DFT results

a-HfO$_{2}$ slab with 6.7 surface OH per nm², reaction O-H* + HfCpCl3 → O-HfCl3* + CpH (HfCpCl3 = trichloro(cyclopentadienyl)hafnium) at a full inhibitor layer of butanethiol (bound by BuSH + OH* → C4H9S* + H2O; 3.3 per nm²), less one molecule per cell,, at a gas pressure of 10 Pa, in a 1.19 nm² simulation cell by transition-state theory on rev-vdW-DF2//r2SCAN+rVV10 (remark: not checked against measurements; one patch of a glass that a learned potential made; with estimated vibrations) → log10[k(250 °C)/s⁻¹] for the adsorbed precursor state reacting -0.9
a-SiO$_{2}$ slab with 4.1 surface OH per nm², reaction O-H* + Ru(tmm)(CO)3 → O-Ru(CO)3(tmm·H)* (Ru(tmm)(CO)3 = tricarbonyl(trimethylenemethane)ruthenium) at a full inhibitor layer of phenylphosphonic acid (bound by PhPO3H2 + OH* → PC6H6O3* + H2O; 3.4 per nm²), at a gas pressure of 10 Pa, in a 1.45 nm² simulation cell by transition-state theory on rev-vdW-DF2//r2SCAN+rVV10 (remark: not checked against measurements; a surface atom is drawn up, over an unknown barrier; from a constrained structure, not a true saddle; one patch of a glass that a learned potential made; the slab has a lower form; with estimated vibrations) → log10[k(250 °C)/s⁻¹] for the adsorbed precursor state reacting -36.6
clean Cu(111), reaction [C4H8S]H* + RuO4 → [C4H8S]ORuO2(OH)* at a full inhibitor layer of butanethiol (bound by BuSH → C4H9S* + ½ H2; 6.1 per nm²), at a gas pressure of 10 Pa, in a 1.48 nm² simulation cell by transition-state theory on rev-vdW-DF2//r2SCAN+rVV10 (remark: not checked against measurements; an unconfirmed saddle; the adsorbed precursor is ionized, so this holds only at about one per cell; with estimated vibrations) → log10[k(250 °C)/s⁻¹] for the adsorbed precursor state reacting 0.3
bare W(110), reaction SiH2(NEt2)2 → SiH2(NEt2)* + NEt2* (SiH2(NEt2)2 = bis(diethylamino)silane) at a full inhibitor layer of aniline (bound by aniline → C6H6N* + ½ H2; 2.7 per nm²), 1.48 nm² cell, gas at 10 Pa by transition-state theory on optB88-vdW//r2SCAN+rVV10 (remark: not checked against measurements; the inhibitors move aside, over an unknown barrier; with estimated vibrations) → log10[k(250 °C)/s⁻¹] for the adsorbed precursor state reacting -14.4
clean Ru(0001), reaction [C4H9S]* + Ru(acac)3 → acac* + [C4H9S]Ru(acac)2 (Ru(acac)3 = tris(acetylacetonato)ruthenium) at a full inhibitor layer of butanethiol (bound by BuSH → C4H9S* + ½ H2; 5.7 per nm²), at a gas pressure of 10 Pa, in a 1.57 nm² simulation cell by transition-state theory on rev-vdW-DF2//r2SCAN+rVV10 (remark: not checked against measurements; a surface atom is drawn up, over an unknown barrier; an inhibitor lifts off the surface, over an unknown barrier; from a constrained structure, not a true saddle; includes a rearrangement of the surface; its electronic state is in doubt; the top may be a constrained point on the way into the layer; with estimated vibrations) → log10[k(250 °C)/s⁻¹] for the adsorbed precursor state reacting -61.7
TiN(111), with a full layer of O in the places of the next N, and H on one O in three, carrying the product of O-H* + Ru(tmm)(CO)3 → O-Ru(CO)3(tmm·H)*, reaction Ru(CO)3(tmm·H)* + H2 → RuH(CO)3(tmm·H)* + H* (with that H on an atom that held the fragment), at a gas pressure of 10 Pa, in a 0.93 nm² simulation cell by transition-state theory on rev-vdW-DF2//r2SCAN+rVV10 (remark: not checked against measurements; from a constrained structure, not a true saddle; the precursor's own reaction is doubtful; the reference surface relaxed to a lower form; with estimated vibrations) → log10[k(250 °C)/s⁻¹] for the adsorbed precursor state reacting 7.3